We ran r2SCAN on In2HgSe4 in P-42m, tetragonal and found that its high-frequency dielectric constant ε∞ (r2SCAN) is 7.66.

When full-Heusler SnZrRu2 is calculated with HSE06, the theoretical minimum direct energy gap is 0.54 eV.

We ran r2SCAN on a (110)-oriented Ca4GeN4 surface in I-4, tetragonal and found that its surface energy γ is 0.28 J/m².

When perovskite-type Rh3LaB is calculated with LDA, the bulk modulus K is 200 GPa.

When VBe2N3 in Cc, monoclinic is calculated with at 0 K, r2SCAN, the largest clamped electro-optic coefficient is 6.38 pm/V, the maximum ratio of clamped n³r to the dielectric constant in the field direction is 7.37 pm/V and the constant-strain EO figure of merit n³r in the most favorable direction is 133.8 pm/V.

We ran r2SCAN+rVV10 on Li3Ti4PdPt3In3Sn in R3m and found that its modulus of elasticity in shear is 64 GPa and its elastic modulus is 165 GPa.

We ran r2SCAN on SnAl6Ba2Te12 in C2, monoclinic and found that its volume per atom is 35.1 Å³ per atom.

When a (01-16)-oriented Pd6Ti3CaSr2Sb6 surface in P-3m1, trigonal is calculated with r2SCAN, the WF is 4.21 eV.

When LiGeTaO5 in P2_1/c, monoclinic is calculated with HSE06, the theoretical minimum direct energy gap is 5.69 eV and the theoretical band gap in the presence of spin-orbit coupling is 5.62 eV.

When NbFeO4 in P2_12_12_1, orthorhombic is calculated with r2SCAN+U, the heat of formation is -2.44 eV/atom.

When MgGe2F6 in Pmn2_1, orthorhombic is calculated with r2SCAN+rVV10, the bulk modulus K is 30 GPa.

When Cu2ZnBr4 in I-42m is calculated with r2SCAN+rVV10, the modulus of elasticity in shear is 11 GPa and the elastic modulus is 30 GPa.

We ran strained cells' levels (r2SCAN, without spin-orbit coupling) on In3AsS3 in Cm, monoclinic and found that its deformation potential constant E1 for electrons is 3.5 eV.

We ran Meep, on r2SCAN on Ir3ScH in Pm-3m, cubic (gap: HSE06, wavelength: 365, period: 100, width: 30, height: 150) and found that its 365 nm extinction ratio as a wire-grid polarizer is 46.3 dB and its transmittance of the wire-grid polariser at a wavelength of 365 nm is 60 %.

We ran r2SCAN+rVV10 on TaHfCu6Te7I in R3m, rhombohedral and found that its heat of formation is -0.21 eV/atom.

When ordered In1.2Ga0.8Te5 in I-4, tetragonal is calculated with HSE06, the theoretical band gap Eg is 1.53 eV.

We ran r2SCAN on CuLuO2 in R-3m, rhombohedral and found that its bulk modulus K is 136 GPa.

When Mg2CaP2 in P-3m1, trigonal is calculated with r2SCAN+rVV10, the heat of formation is -1.15 eV/atom.

We ran Boltzmann equation in r2SCAN+rVV10 on Co2ZnS3 in I-4m2, tetragonal (temperature: 300) (remark: without scattering by spins) and found that its average lattice thermal conductivity at 300 K (r2SCAN+rVV10) is 37.4 W/(m K), its lattice thermal conductivity along the least conductive direction at 300 K (BTE, r2SCAN) is 29.41 W/(m K) and its max-to-min anisotropy ratio of the phonon thermal conductivity at 300 K from r²SCAN BTE calculations is 1.41.

When WNb9Ta5Ba2O32 in P1, triclinic is calculated with r2SCAN (remark: the magnetic order is undecided), the site magnetic moment (max.) is 0.55 μB and the magnetic polarization J is 0.04 T.

We ran r2SCAN on Pd6ZrSc in P4/mmm, tetragonal (spin-orbit: if heavy) and found that its ρ(300 K) for 8 nm × 8 nm wire (r2SCAN, SOC-corrected where applicable) is 12.7 μΩ·cm.

When a (0001)-oriented Ti9Sc8ZnN18 surface in R-3m, rhombohedral is calculated with r2SCAN, the WF is 4.41 eV.

When GaTlGeSiO6 in I4_1/a, tetragonal (temperature: 300) is calculated with Boltzmann equation in r2SCAN, the orientation-averaged phonon thermal conductivity at 300 K from r²SCAN Boltzmann transport calculations is 0.74 W/(m K), the lattice thermal conductivity along the least conductive direction at 300 K (BTE, r2SCAN) is 0.71 W/(m K), the max-to-min anisotropy ratio of the phonon thermal conductivity at 300 K from r²SCAN BTE calculations is 1.11, the r2SCAN average phonon linewidth-to-frequency ratio at 300 K is 7.4 % and the r2SCAN coherence fraction κC/(κP + κC) at 300 K is 76 %.

When Ag7CuMg8Sb8 in F-43m, cubic is calculated with r2SCAN+rVV10, the heat of formation is -0.26 eV/atom.